First-principles data

Compound	Symmetry	Case	Method	Remark	Result
(010) ZrPdSn surface	#62	4.5 Å film	DFT (PBEsol)	-	DOS near EF (about ±0.2 eV) 0.815 states/eV per atom
MgTi2Nb	P4/mmm	(110) surface, 11.7 Å film	mTASK	-	DOS near EF (about ±0.2 eV) 1.110 states/eV per atom
Au2InSn	Pmmn	-	DFT (PBEsol)	-	DOS near EF (about ±0.2 eV) 0.334 states/eV per atom; Voigt–Reuss–Hill shear modulus 21.90 GPa; E_VRH 60.88 GPa; Poisson's ratio νH in the Hill approximation 0.390; longitudinal wave velocity of the polycrystalline aggregate 3.204 km/s; shear sound speed (polycrystalline) 1.362 km/s
(001) SrZn surface	#62	6.2 Å film	HSE06 hybrid DFT	doubtful	DOS near EF (about ±0.2 eV) 0.528 states/eV per atom
Zr₃Co₂PtAl₃	#189	-	HSE03	-	DOS near EF (about ±0.2 eV) 0.445 states/eV per atom
ZrPdNiSn	#216	-	r2SCAN meta-GGA	-	DOS near EF (about ±0.2 eV) 0.481 states/eV per atom; average vF 4.365 10⁵ m/s
(110) HfTiMoNi surface	#99	9.0 Å film	r2SCAN meta-GGA	-	DOS near EF (about ±0.2 eV) 1.052 states/eV per atom
molybdenum disilicide (MoSi₂)	-	(001) slab, about 8 Å thick, with As for the outermost Si	r2SCAN meta-GGA	-	DOS near EF (about ±0.2 eV) 0.642 states/eV per atom
(10-11) Ag₇In₆ surface	#166	4.8 Å film	r²SCAN+D4	-	DOS near EF (about ±0.2 eV) 0.457 states/eV per atom
(10-10) Co₂Pd surface	#189	3.9 Å film	r2SCAN meta-GGA	-	DOS near EF (about ±0.2 eV) 0.738 states/eV per atom; near-EF spin polarization -56.05 %; maximum local spin moment 2.234 Bohr magnetons
LaAuZn2Si	Imm2	(010) surface, 12.7 Å film	HSE06 hybrid DFT	-	DOS near EF (about ±0.2 eV) 0.343 states/eV per atom
(110) V₅Mo₄ surface	#139	12.9 Å film	r2SCAN meta-GGA	-	DOS near EF (about ±0.2 eV) 0.912 states/eV per atom